GGA-PBE run on trigonal MgAl2CGe (P3m1, No. 156), ε_[0001] = -2.4%, uniaxial finished: cell volume per atom = 15.5 A^3/atom